Calculated properties

[rVV10] SbNTe in P21/c, No. 14, +1% biaxial strain in the (001) plane (remark: doubtful: the cells may differ in a second way, such as a distortion that only some of them made, so their differences needn't come from the stated change): (001) out-of-plane strain = -0.764 %
[HSE06] CdMgSi2P4 in I-4, No. 82, -2.4% biaxial strain in the (001) plane: (001) out-of-plane strain = 3.036 %
[r2SCAN] calcium platinum gold phosphide (Ca2PtAuP2) in P-6m2, No. 187, +3% biaxial strain in the (001) plane: (001) out-of-plane strain = -2.244 %
[r2SCAN] Al3AsSb2 in I-4m2, No. 119, -2.4% biaxial strain in the (001) plane: (001) out-of-plane strain = 2.253 %
[r2SCAN] Ta-Pd-Ni compound TaPd2Ni in P4/mmm, No. 123, -3.6% biaxial strain in the (001) plane: (001) out-of-plane strain = 3.979 %
[HSE06] PtS in P42/m, -1.5% biaxial strain in the (001) plane: (001) out-of-plane strain = 1.293 %
[r2SCAN+D3(BJ)] TaF4 in I4/mmm, -2% biaxial strain in the (001) plane: (001) out-of-plane strain = -0.501 %
[r2SCAN] HgTe in P42/mnm, +0.5% biaxial strain in the (001) plane: (001) out-of-plane strain = -0.436 %
[r2SCAN] Zr-Ag-Ga compound ZrAgGa2 in P4/mmm, No. 123, +3% biaxial strain in the (001) plane: (001) out-of-plane strain = -2.805 %
[HSE06] Cs4BaSr3Bi4 in I-42m, +0.8% biaxial strain in the (001) plane: (001) out-of-plane strain = -0.712 %
[HSE06] scandium aluminum nitride (ScAlN2) in P4/mmm, No. 123, -1.2% biaxial strain in the (001) plane: (001) out-of-plane strain = 0.849 %
[r2SCAN] magnesium zirconium nitride (MgZrN2) in I41/amd, No. 141, -2% biaxial strain in the (001) plane: (001) out-of-plane strain = 1.997 %
[r2SCAN] lanthanum silver silicide (LaAgSi) in I41md, No. 109, -1.2% biaxial strain in the (001) plane: (001) out-of-plane strain = 0.858 %
[PBEsol] Co-Pd compound CoPd3 in P4/mmm, No. 123, +2% biaxial strain in the (001) plane: (001) out-of-plane strain = -2.591 %
[r2SCAN] D022 Ni3Ta in I4/mmm, No. 139, -1.2% biaxial strain in the (001) plane: (001) out-of-plane strain = 1.183 %
[PBEsol] baddeleyite-type titanium dioxide in P21/c, No. 14, +3% biaxial strain in the (001) plane: (001) out-of-plane strain = -1.466 %
[r2SCAN] magnesium zinc selenide (MgZnSe2) in P-4m2, No. 115, +2.25% biaxial strain in the (001) plane: (001) out-of-plane strain = -2.801 %
[r2SCAN] aluminum selenide (Al2Se5) in I4/m, No. 87, +0.5% biaxial strain in the (001) plane: (001) out-of-plane strain = -0.148 %
[r2SCAN] gold indium bismuth antimonide (Au2In2BiSb) in P-4m2, No. 115, +3% biaxial strain in the (001) plane: (001) out-of-plane strain = -3.303 %
[r2SCAN] yttrium scandium indium nitride (YSc2InN4) in P4mm, No. 99, +1.5% biaxial strain in the (001) plane: (001) out-of-plane strain = -1.073 %
[r2SCAN] BeMgGe2P4 in I-4, No. 82, -2.4% biaxial strain in the (001) plane: (001) out-of-plane strain = 2.121 %
[r2SCAN] Sc2Sr3O5S in P4/mmm, No. 123, +2.25% biaxial strain in the (001) plane: (001) out-of-plane strain = -1.882 %
[r2SCAN] Ga2BAs3 in I-4m2, No. 119, -1.5% biaxial strain in the (001) plane: (001) out-of-plane strain = 1.049 %
[r2SCAN] Z-phase CrTaN, +0.75% biaxial strain in the (001) plane: (001) out-of-plane strain = -0.405 %